DFT results

Calculations on a Cl atom (in Cl3HTa; bonded to Ta; Cl-Ta 2.25 Å) of the adsorbed product of the step O-TaCl4* + SiH4 → O-TaHCl3* + SiH3Cl (earlier: TaCl5 binds at O-H and loses Cl as HCl) on α-cristobalite SiO2(101) with 4.9 single silanols per nm² (coverage 0.61 per nm²) with r²SCAN ΔSCF on r²SCAN+rVV10 geometries (remark: not checked against measurements; the product may have lower forms) yield a core-level Cl 2p3/2 binding-energy shift relative to Cl bonded to Ta in gaseous TaCl5, a mean over 5 such atoms of -0.28 eV, an initial-state Cl 2p3/2 core-level shift vs. Cl bonded to Ta in gas-phase TaCl5, averaged over 5 such atoms of 0.19 eV and a core-hole screening (final-state) term of the Cl 2p3/2 shift relative to Cl bonded to Ta in gaseous TaCl5, a 5-atom average of -0.47 eV. With RPBE ΔSCF on r²SCAN+rVV10 geometries, we obtain for a Cl atom (bonded to Ir of the surface) of reacted MoCl5 (split into Cl4Mo (on Ir and O) and Cl (on Ir)) on Ir(111) slab with a p(2×2) array of O adatoms in threefold fcc positions (¼ monolayer) (surface coverage 0.98 nm⁻²) (remark: not checked against measurements; other products may be lower) a BE(Cl 2p3/2) + Φ(adsorbate-free surface) − BE(Cl 2p3/2, Cl bonded to H in HCl gas) of -4.99 eV. Calculations on a Cl atom (bonded to Hf; one of 3 alike) of intact adsorbed HfCl4 on clean (111) facet of bixbyite-structured In2O3 (surface coverage 0.56 nm⁻²) with PBEsol ΔSCF on r²SCAN+rVV10 geometries (remark: not checked against measurements; partly dissociated, with a bond stretched by over 18%; at best metastable, as a reacted form is lower) yield a Cl 2p3/2 core-electron binding energy shift (ΔCEBE) relative to Cl bound to Hf in an isolated HfCl4 molecule of -2.31 eV. With r²SCAN ΔSCF on r²SCAN+rVV10 geometries, we obtain for a Cl atom (in AlCl; bonded to Al) of reacted AlCl3 (split into AlCl (on N) and 2 × Cl (on Si)) on bare β-Si3N4 (10-10) surface (surface coverage 0.76 nm⁻²) (remark: not checked against measurements; other products may be lower) a Cl 2p3/2 core-electron binding energy shift (ΔCEBE) relative to Cl bound to Al in an isolated AlCl3 molecule of -1.33 eV, a Cl 2p3/2 CLS in the initial-state approximation, relative to Cl bonded to Al in isolated AlCl3 molecules of -0.25 eV and a core-hole screening part of the Cl 2p3/2 CLS relative to Cl bonded to Al in an isolated AlCl3 molecule of -1.08 eV. Calculations on a Cl atom (bonded to 3 W of the surface) of the adsorbed product of the step SiCl4 → SiCl3* + Cl* on clean W(110) (surface coverage 0.88 nm⁻²) with PBEsol ΔSCF on r²SCAN+rVV10 geometries (remark: not checked against measurements; the product may have lower forms) yield a BE(Cl 2p3/2) + Φ(adsorbate-free surface) − BE(Cl 2p3/2, Cl bonded to Si in SiCl4 gas) of -2.17 eV. Calculations on a Cl atom (bonded to Hf, and to Ga of the surface) of intact adsorbed HfCl4 on bare In0.5Ga0.5As(110) (coverage 0.69 per nm²) with r²SCAN ΔSCF on r²SCAN+rVV10 geometries (remark: not checked against measurements; the alloy is an ordered stand-in) yield a Cl 2p3/2 core-electron binding energy shift (ΔCEBE) relative to Cl bound to Hf in an isolated HfCl4 molecule of -2.34 eV, a Cl 2p3/2 CLS in the initial-state approximation, relative to Cl bonded to Hf in isolated HfCl4 molecules of -0.32 eV and a core-hole screening part of the Cl 2p3/2 CLS relative to Cl bonded to Hf in an isolated HfCl4 molecule of -2.02 eV. Calculations on a Cl atom (bonded to Si of the surface) of reacted ZrCl4 (split into Cl3FZr (with F from the slab, on F) and Cl (on Si)) on fully F-covered Si(111) (one terminal F per top Si) (surface coverage 0.87 nm⁻²) with PBEsol ΔSCF on r²SCAN+rVV10 geometries (remark: not checked against measurements; an idealized termination; other products may be lower) yield a Cl 2p3/2 core-electron binding energy shift (ΔCEBE) relative to Cl bound to Zr in an isolated ZrCl4 molecule of -0.69 eV. Calculations on a Cl atom (bonded to 3 Pd of the surface) of the adsorbed product of the step TiCl4 → TiCl3* + Cl* on bare Pd(111) (coverage 0.95 per nm²) with r²SCAN ΔSCF on r²SCAN+rVV10 geometries (remark: not checked against measurements; the product may have lower forms) yield a BE(Cl 2p3/2) + Φ(adsorbate-free surface) − BE(Cl 2p3/2, Cl bonded to Ti in TiCl4 gas) of -2.78 eV, a Cl 2p3/2 BE shift, initial-state part (adsorbate-free surface WF added, reference: Cl bonded to Ti in gas-phase TiCl4) of 0.27 eV and a Cl 2p3/2 BE shift due to final-state effects, referenced to Cl bound to Ti in TiCl4 vapor (WF of the adsorbate-free surface added to the BE) of -3.05 eV. Calculations on a Cl atom (bonded to Si; one of 2 alike) of intact adsorbed SiCl4 on clean monoclinic HfO2(001) slab (surface coverage 0.95 nm⁻²) with PBEsol ΔSCF on r²SCAN+rVV10 geometries (remark: not checked against measurements; the surface is metastable, as it has a lower form; at best metastable, as a reacted form is lower) yield a Cl 2p3/2 core-electron binding energy shift (ΔCEBE) relative to Cl bound to Si in an isolated SiCl4 molecule of -3.43 eV. Calculations on a Cl atom (in Cl4Nb; bonded to Nb, and to Al of the surface; one of 2 alike) of reacted NbCl5 (split into Cl4Nb (on Al and O) and Cl (on Al)) on pristine α-Al2O3(0001) (surface coverage 0.73 nm⁻²) with HSE06 ΔSCF on r²SCAN+rVV10 geometries (remark: not checked against measurements; other products may be lower) yield a core-level Cl 2p3/2 binding-energy shift relative to Cl bonded to Nb in gaseous NbCl5, a mean over 5 such atoms of -1.34 eV. With RPBE ΔSCF on r²SCAN+rVV10 geometries, we obtain for a Cl atom (in C2H6ClSi; bonded to Si, and to Ti of the surface) of reacted SiMe2Cl2 (split into C2H6ClSi (on Si and Ti) and Cl (on Ti)) on clean (001) face of TiSi2 in the C54 structure (surface coverage 0.64 nm⁻²) (remark: not checked against measurements; the thin slab distorts; the surface is metastable, as it has a lower form; other products may be lower) a core-level Cl 2p3/2 binding-energy shift (relative to Cl bonded to Si in gaseous SiMe2Cl2, after adding the adsorbate-free surface's work function) of -2.07 eV. With PBEsol ΔSCF on r²SCAN+rVV10 geometries, we obtain for a Cl atom (bonded to Ta; Cl-Ta 2.33 Å; one of 3 alike) of intact adsorbed TaCl5 on clean Ge(100)-p(2×2) with buckled dimers (surface coverage 0.78 nm⁻²) (remark: not checked against measurements; less sure, as electrons probably drifted into a level that the hole pulls down) a core-level Cl 2p3/2 binding-energy shift relative to Cl bonded to Ta in gaseous TaCl5, a mean over 5 such atoms of -2.21 eV. Calculations on a Cl atom (bonded to 2 Zr of the surface) of reacted SOCl2 (split into ClOS (on O and Zr) and Cl (on Zr)) on bare monoclinic ZrO2(-111) (coverage 0.75 per nm²) with HSE06 ΔSCF on r²SCAN+rVV10 geometries (remark: not checked against measurements; other products may be lower) yield a Cl 2p3/2 core-electron binding energy shift (ΔCEBE) relative to Cl bound to S in an isolated SOCl2 molecule of -3.10 eV. Calculations on a Cl atom (bonded to W; one of 2 alike) of intact adsorbed WCl6 on bare Rh(111) (coverage 1.01 per nm²) with r²SCAN ΔSCF on r²SCAN+rVV10 geometries (remark: not checked against measurements; at best metastable, as a reacted form is lower; a charge-transfer final state, so the main line may lie higher) yield a BE(Cl 2p3/2) + Φ(adsorbate-free surface) − BE(Cl 2p3/2, Cl bonded to W in WCl6 gas) of -3.17 eV and a Cl 2p3/2 BE shift due to final-state effects, referenced to Cl bound to W in WCl6 vapor (WF of the adsorbate-free surface added to the BE) of -2.04 eV. Calculations on a Cl atom (bonded to B, and to Al of the surface; one of 2 alike) of intact adsorbed BCl3 on AlN(0001) with 3/4 ML of F (1 ML = one per top-layer Al atom) (surface coverage 1.00 nm⁻²) with PBEsol ΔSCF on r²SCAN+rVV10 geometries (remark: not checked against measurements; the slab has an unscreened polarization field; a bond of the surface opens) yield a Cl 2p3/2 core-electron binding energy shift (ΔCEBE) relative to Cl bound to B in an isolated BCl3 molecule of -0.32 eV. Calculations on a Cl atom (in Cl4W; bonded to W) of reacted WCl6 (split into Cl4W (on O and Ru) and 2 × Cl (on Ru)) on Ru(0001)-p(2×2)-O (θ = 1/4, hcp sites) (surface coverage 0.99 nm⁻²) with PBEsol ΔSCF on r²SCAN+rVV10 geometries (remark: not checked against measurements; other products may be lower) yield a BE(Cl 2p3/2) + Φ(adsorbate-free surface) − BE(Cl 2p3/2, Cl bonded to W in WCl6 gas) of -2.43 eV. With PBEsol ΔSCF on r²SCAN+rVV10 geometries, we obtain for a Cl atom (bonded to W, and to Si of the surface; one of 2 alike) of intact adsorbed WOCl4 on clean Si-Co-Si trilayer-terminated CoSi2(111) (surface coverage 0.91 nm⁻²) (remark: not checked against measurements; partly dissociated, with a bond stretched by over 18%; at best metastable, as a reacted form is lower) a BE(Cl 2p3/2) + Φ(adsorbate-free surface) − BE(Cl 2p3/2, Cl bonded to W in WOCl4 gas) of -2.04 eV.